{"compound": "corundum (Al₂O₃)", "system": "substitutional S on the O site, charge +4, S relaxed off the site, like an interstitial beside a vacancy, no free-carrier scattering, averaged over directions", "method": "r²SCAN + T-matrix and Boltzmann transport", "remark": "this method missed its lab check on dopants that give free carriers; the defect's scattering is probably a little low", "threshold defect concentration (lowering the lattice thermal conductivity at 300 K by 10%) [cm⁻³]": 1.3e+19, "threshold defect concentration (lowering the lattice thermal conductivity at 300 K by 50%) [cm⁻³]": 1.9e+20}
{"compound": "amorphous In2O3", "system": "reaction In-O + CH3OH → In-OCH3 + H-O of one molecule with one In-O bond, at one 2.23 Å bond picked for a low transition state, with the attacked In bonded to 5 O, and the leaving O to 4 In at angles of 95°, 109° and 111° to the bond", "method": "r²SCAN+rVV10", "remark": "this method missed its lab check on reaction energies; a learned potential made the glass; other bonds change too; the search is unsure in glasses with a metal; the molecule falls apart with no barrier; includes a lasting rearrangement of the glass", "reaction energy (from the free gas and the empty glass, negative if favourable) [eV]": 1.51}
{"compound": "Si0.5Ge0.5(100), with OH on each dimer's Si and H on its Ge, on alternate sides of the row", "system": "etch step (*GeH)(*Si)2Si(OH) + HBr(g) → (*GeH)(*Si)SiBr(OH) + *SiH (HBr breaking the Si-Si back bond), at a site where one Si atom starts bonded to O at 1.66, Si at 2.35, Si at 2.37, Ge at 2.47 Å, 1.22 nm² cell", "method": "r²SCAN+rVV10", "remark": "one random arrangement of the alloy; other bonds change too", "zero-point correction to the activation barrier (from the adsorbed state) [eV]": -0.03, "zero-point correction to the transition-state energy (relative to the separated reactants) [eV]": 0.02, "zero-point correction to the reaction energy (from the separated reactants to the product) [eV]": 0.07}
{"compound": "amorphous oxide with a metal composition of In:Ga:Zn = 1:4:1", "system": "In atom (bonded to 5 O; 3.89 Å from the defect) at an O vacancy holding one H (charge +1; as H on metal; the missing O was bonded to 1 In and 2 Ga; nearest metals Ga at 2.0 Å, In at 2.1 Å, Ga at 2.2 Å, Ga at 3.1 Å and In at 3.6 Å)", "method": "r²SCAN", "remark": "such values missed their lab check, which had only other elements; a learned potential made the glass", "quadrupole coupling C_Q of ¹¹⁵In [MHz]": -191, "field-gradient asymmetry η": 0.62}
{"compound": "Al(CH₃)₃* → Al(CH₃)₂* + CH₃* on Al-terminated Al₃Ti(110) with 3.6 N(CH₃)₂ nm⁻² preadsorbed", "system": "1.4 nm² cell", "method": "harmonic transition-state theory on optB88-vdW//rev-vdW-DF2", "remark": "the same calculation in rev-vdW-DF2 missed its lab check on clean surfaces' barriers; the layer rearranges into a higher form than its reference, and a lower one may exist; the barrier may be far too high, as the top wasn't joined to the reactant; no saddle, as the path falls straight to the products; further bonds break past the saddle", "log10 of the reaction probability per collision from the gas (300 °C, if the layer doesn't block it)": -10.0}
{"compound": "β-Ga2O3", "space_group": "C2/m", "system": "vanadium (V, which isn't a vacancy) on Ga's site, on the Ga site with 6 O neighbours at a mean 2.00 Å, net spin 0 μB at charge +2 and 1 μB at charge +1, in a metastable form at charge +2", "method": "DD-r²SCAN", "mass-weighted displacement ΔQ between the charge states (+2/+1) [amu^½ Å]": 3.01, "largest displacement of an atom between the charge states (+2/+1) [Å]": 0.16}
{"compound": "aqueous cleavage of the Si-O bond of Si(OH)2-O in the ring Si(OH)2O(SiH2O)4 (a cluster model of SiO2) by two HF", "system": "3 further explicit waters, etchant at 1 mol/L, its parts already together, associative path", "method": "ωB97M-V/C-PCM//B3LYP-D4", "remark": "this method missed its lab check; the change with temperature is unreliable", "log10 of the Eyring rate per bond in s⁻¹ (80 °C, 1 mol/L of preassociated etchant)": 2.2}
{"compound": "isolated Re adatom on fully H-terminated diamond(111), one H per top C atom", "method": "GGA-PBEsol", "remark": "the same calculation in r2SCAN+rVV10 missed its lab check on metal adatoms; the adatom is metastable, as it's lower once it enters or rearranges the surface; it has partly or wholly broken a bond of the surface", "adsorption energy from the free atom (negative if bound) [eV]": -0.870}